AuBi₃Cu₅Sn₃ (P3m1, #156)
functional: AM05
density of states N(E) averaged over approximately E_F ± 0.4 eV: 0.390 states/eV per atom